A strontium–fluorine defect pair (Sr_Hf–Fᵢ) in baddeleyite-type hafnium dioxide (defect charge of -3) was studied in r²SCAN, where its Bader partial charge q on one oxygen atom lying 3.6 Å from the defect center equals -1.35 e, its Bader partial charge q on one oxygen atom lying 3.7 Å from the defect center equals -1.35 e and its Bader partial charge q on one oxygen atom lying 4.0 Å from the defect center equals -1.27 e. Within r2SCAN on r2SCAN+rVV10 geometries, a surface O atom (bonded to H and Si, and to Mn of the adsorbate; donating an H bond to O; 0.1 Å above the adsorbate-free surface's top heavy atom) beside the adsorbed product of the step O-Mn(EtCp)* + HCOOH → O-Mn(O2CH)* + EtCpH (earlier: Mn(EtCp)2 binds at O-H and loses EtCp as EtCpH) on SiO₂(101) (α-cristobalite, single SiOH: 4.9 nm⁻²) (surface concentration Γ = 0.61 nm⁻²) (remark: the product may have lower forms) is found to have a ground-state q_Bader(O) of -1.52 e and a net Bader charge of the core-ionized oxygen atom, core-hole charge included of -0.87 e.